formula  symmetry  system  method  remark  result
Al8SbAs7  F-43m  interstitial Mn, an ordered alloy  r2SCAN  a lower state may be missing  number of unpaired electrons in the +2 charge state 5; number of unpaired electrons in the +1 charge state 4; number of unpaired electrons in the 0 charge state 3; m_loc(Mn), q = +2, PAW-sphere projection 4.07 μ_B; m_loc(Mn), q = +1, PAW-sphere projection 3.76 μ_B; m_loc(Mn), q = 0, PAW-sphere projection 3.40 μ_B
Zn2SnO4  P4122  As on O's site, on the 8d site with 3 Zn + 1 Sn neighbours at a mean 2.04 Å  r2SCAN  the spin is unsure  number of unpaired electrons in the +3 charge state 0.0; number of unpaired electrons in the +2 charge state 1; m_loc(As), q = +2, PAW-sphere projection 0.35 μ_B
rhombohedral LiNbO3  R3c, rhombohedral  Cd_Li defect  r2SCAN  -  number of unpaired electrons in the +1 charge state 0.0; number of unpaired electrons in the 0 charge state 1
rhombohedral Bi2Te3  -  W_i defect  r2SCAN+rVV10  the spin is unsure; a lower state may be missing  number of unpaired electrons in the +3 charge state 3; number of unpaired electrons in the +2 charge state 2; number of unpaired electrons in the 0 charge state 0.0; m_loc(W), q = +3, PAW-sphere projection 2.29 μ_B; m_loc(W), q = +2, PAW-sphere projection 1.60 μ_B
t-ZrO2  -  Fe_i defect  r2SCAN  a lower state may be missing  number of unpaired electrons in the -2 charge state 0.0
Ge4Se3S  P-1  In on Ge's site, an ordered alloy, on the 2i site with 1 S + 2 Se neighbours at a mean 2.53 Å  r2SCAN+rVV10  -  number of unpaired electrons in the 0 charge state 1; number of unpaired electrons in the -1 charge state 0.0; m_loc(In), q = 0, PAW-sphere projection 0.20 μ_B
ZnSe  -  Pt_Zn defect  r2SCAN  the spin is unsure  number of unpaired electrons in the 0 charge state 2; number of unpaired electrons in the -1 charge state 1; number of unpaired electrons in the -2 charge state 0.0; m_loc(Pt), q = 0, PAW-sphere projection 0.93 μ_B; m_loc(Pt), q = -1, PAW-sphere projection 0.55 μ_B
Cu2O  Pn-3m, cubic  Pb_Cu defect  r2SCAN  the spin is unsure  number of unpaired electrons in the +1 charge state 0.0; number of unpaired electrons in the 0 charge state 1; number of unpaired electrons in the -1 charge state 2; m_loc(Pb), q = -1, PAW-sphere projection 0.22 μ_B
zinc-blende BP  F-43m  Ca on B's site  r2SCAN  -  number of unpaired electrons in the +1 charge state 0.0; number of unpaired electrons in the 0 charge state 1; number of unpaired electrons in the -1 charge state 0.0; m_loc(Ca), q = 0, PAW-sphere projection 0.01 μ_B
Ga3AlP4  P-43m  interstitial Pd, an ordered alloy  r2SCAN  a lower state may be missing; the spin is unsure  number of unpaired electrons in the +1 charge state 1; number of unpaired electrons in the 0 charge state 0.0; m_loc(Pd), q = +1, PAW-sphere projection 0.22 μ_B
Al2SbAs  P-4m2, tetragonal  Mn_i defect, atomically ordered alloy  r2SCAN+rVV10  a lower state may be missing  number of unpaired electrons in the +2 charge state 5; number of unpaired electrons in the +1 charge state 4; m_loc(Mn), q = +2, PAW-sphere projection 4.22 μ_B; m_loc(Mn), q = +1, PAW-sphere projection 3.67 μ_B
YAG (Y3Al5O12)  Ia-3d, cubic  Re_Y defect  r2SCAN  the spin is unsure  number of unpaired electrons in the +4 charge state 0.0; number of unpaired electrons in the +3 charge state 1; number of unpaired electrons in the +2 charge state 2; number of unpaired electrons in the -1 charge state 3; number of unpaired electrons in the -2 charge state 2; m_loc(Re), q = +3, PAW-sphere projection 0.89 μ_B